Calculated properties

We ran DFT (PBE) on TaHf2N3 in No. 187 and found that its density of states within about 0.2 eV of the Fermi level is 0.578 states/eV per atom.

We ran DFT (PBEsol) on CsCl-type MgPd in Pm-3m (+1% biaxial strain in the (001) plane) and found that its density of states within about 0.2 eV of the Fermi level is 0.368 states/eV per atom, its Drude plasma energy (mean over directions) is 7.369 eV, its Drude plasma energy (in the basal plane) is 7.988 eV, its Drude plasma energy (along c) is 5.942 eV, its resistivity times mean free path, ρλ (mean over directions) is 9.332 10⁻¹⁶ Ω m² and its resistivity times mean free path, ρλ (in the basal plane) is 7.941 10⁻¹⁶ Ω m².